Calculated properties

(1 0 0)-oriented α-NdB3O6 surface, 7.9 Å slab
functional: BEEF-vdW
total magnetic moment per atom: 0.3 μB/atom

orthorhombic SrNi2ZnF8 (space group #65)
functional: PBEsol
total magnetic moment per atom: 0.3 μB/atom